First-principles data

1. isolated Au atom on a suspended pristine 1H-MoTe2 monolayer, at its final position after adsorption: r2SCAN+rVV10 (remark: this method missed its lab check) d⊥ from the sheet mid-plane 3.78 Å
2. isolated Sb atom on unsupported graphene with a divacancy whose rim has 4 C sites occupied by O, saddle-point geometry for through-sheet diffusion: r2SCAN+rVV10 d⊥ from the sheet mid-plane 0.04 Å, Bader charge of Sb 1.33 e, μ_Sb (Hirshfeld) 0.28 Bohr magnetons, N↑ − N↓ 1 Bohr magnetons, d_min(Sb–C) 2.05 Å, d_min(Sb–O) 2.06 Å